Simulation summary

monoclinic Cu2SiS3 (Cc, No. 9) by r2SCAN meta-GGA → mean electron mass 0.33 m_e